hexagonal Co3Ni3Cu (space group #176), Ni_Cu[0], 28-atom supercell by HSE06 -> D(E) averaged from about 0.4 eV below to about 0.4 eV above EF 0.299 states/eV per atom, spin polarization near the Fermi level -30.19 %, total spin magnetic moment of the cell 33.98 μB, maximum local spin moment 2.156 μB
tetragonal CaBi (space group #123) by SG4 -> D(E) averaged from about 0.4 eV below to about 0.4 eV above EF 0.397 states/eV per atom
tetragonal CrMnAs (space group #129) by r²SCAN -> D(E) averaged from about 0.4 eV below to about 0.4 eV above EF 0.642 states/eV per atom, maximum local spin moment 3.433 μB; vs measured: CrMnAs (Cu2Sb type, P4/nmm): ordered moment 3.14 μB (for Mn, M(II) site, mainly Mn)
RhCo4Ga5 (space group P4/mmm), neutral Ga vacancy (site 3 of 3), 40-atom cell by r²SCAN (remark: doubtful) -> D(E) averaged from about 0.4 eV below to about 0.4 eV above EF 0.435 states/eV per atom, spin polarization near the Fermi level 14.58 %, total spin magnetic moment of the cell 2.594 μB, maximum local spin moment 0.753 μB